Simulation summary

amorphous HfO2 with 6.7 OH per nm², reaction O-H* + Hf(NMe2)4 → O-Hf(NMe2)3* + HNMe2 (Hf(NMe2)4 = tetrakis(dimethylamido)hafnium) at a full inhibitor layer of butyltrihydroxysilane (bound by Si(nBu)(OH)3 + OH* → SiC4H11O3* + H2O; 4.2 per nm²), 1.19 nm² cell by rev-vdW-DF2//r2SCAN+rVV10 (remark: not checked against measurements; from a constrained structure, not a true saddle; one patch of a glass that a learned potential made; other bonds change too; the reference layer relaxed to a lower form) -> transition-state energy relative to the separated reactants 5.55 eV, barrier height measured from the adsorbed state 6.22 eV, ETS(inhibited) − ETS(uninhibited), each at its best site 7.22 eV
clean Ru(0001), reaction NiCp2 → C10H9Ni* + H* (by C-H scission; NiCp2 = bis(cyclopentadienyl)nickel) at a full inhibitor layer of (dimethylamino)trimethylsilane (bound by SiMe3(NMe2) → SiC5H14N* + ½ H2; 1.9 per nm²), less one molecule per cell,, cell footprint 1.57 nm² by optB88-vdW//r2SCAN+rVV10 (remark: not checked against measurements; a higher saddle may lie on the way) -> transition-state energy relative to the separated reactants -2.18 eV, barrier height measured from the adsorbed state 1.09 eV, ETS(inhibited) − ETS(uninhibited), each at its best site 1.05 eV
TiN (100), bare, reaction [C6H5N]H* + MoO2(acac)2 → [C6H5N]MoO(OH)(acac)2* (MoO2(acac)2 = bis(acetylacetonato)dioxomolybdenum) at a full inhibitor layer of aniline (bound by aniline → C6H6N* + ½ H2; 4.5 per nm²), cell footprint 1.78 nm² by r2SCAN+rVV10 (remark: not checked against measurements; from a constrained structure, not a true saddle; its electronic state is in doubt) -> transition-state energy relative to the separated reactants 4.08 eV, barrier height measured from the adsorbed state 4.76 eV
W(110), with half a layer of O in threefold hollows (2×1), reaction MoO2Cl2 → MoOCl2* + O* at a full inhibitor layer of aniline (bound by aniline → C6H6N* + ½ H2; 3.5 per nm²), 1.70 nm² cell by rev-vdW-DF2//r2SCAN+rVV10 (remark: not checked against measurements; the top may be a constrained point on the way into the layer) -> transition-state energy relative to the separated reactants 0.66 eV, ETS(inhibited) − ETS(uninhibited), each at its best site 2.47 eV
clean Cu(100), reaction [C6H6N]* + Ru(EtCp)2 → EtCp* + [C6H6N]Ru(EtCp) (Ru(EtCp)2 = bis(ethylcyclopentadienyl)ruthenium) at a full inhibitor layer of aniline (bound by aniline → C6H6N* + ½ H2; 3.9 per nm²), cell footprint 1.01 nm² by r2SCAN+rVV10 (remark: not checked against measurements; a higher saddle may lie on the way; a surface atom is drawn up, over an unknown barrier; an inhibitor lifts off the surface, over an unknown barrier; from a constrained structure, not a true saddle; the true top may be higher) -> transition-state energy relative to the separated reactants 3.61 eV
amorphous SiO2 with 4.1 OH/nm², reaction O-H* + GaCl3 → O-GaCl2* + HCl at a full inhibitor layer of (dimethylamino)trimethylsilane (bound by SiMe3(NMe2) + H* → SiC3H9* + C2H7N; 2.8 per nm²), cell footprint 1.45 nm² by ωB97M-V//r2SCAN+rVV10 (remark: not checked against measurements; includes a rearrangement of the surface; one patch of a glass that a learned potential made; the slab has a lower form) -> transition-state energy relative to the separated reactants 0.07 eV, barrier height measured from the adsorbed state 0.75 eV, ETS(inhibited) − ETS(uninhibited), each at its best site 0.45 eV, reaction energy from the separated reactants to the adsorbed products -0.17 eV, ΔE, separated reactants → separated products -0.27 eV
bare Rh(111), reaction [C6H6N]* + MoO2Cl2 → Cl* + [C6H6N]MoO2Cl at a full inhibitor layer of aniline (bound by aniline → C6H6N* + ½ H2; 3.0 per nm²), 0.99 nm² cell by optB88-vdW//r2SCAN+rVV10 (remark: not checked against measurements; an unconfirmed saddle; its electronic state is in doubt; r2SCAN+rVV10's magnetism here may be an artefact) -> transition-state energy relative to the separated reactants -0.17 eV, barrier height measured from the adsorbed state 0.90 eV